With PET-OMat-S+D3(BJ) (machine-learned potential), we obtain for InPS2Se2 [#5] a V/N of 25.4 Å³ per atom.

With PBEsol, we obtain for the V-Cr-Fe compound V2CrFe [#225] a V/N of 11.6 Å³ per atom.

With AM05, we obtain for Pd3MgIn2 [P-3m1] a V/N of 16.8 Å³ per atom.

With MACE-MPA-0 (machine-learned potential), we obtain for the Cu-Co-Pt-Ni compound Cu2Co2PtNi [#123] a V/N of 12.2 Å³ per atom.